First-principles data

formula; space group; functional; effective mass of electrons [m_0]
Pb3ZnO4; Cm; rev-vdW-DF2; 0.59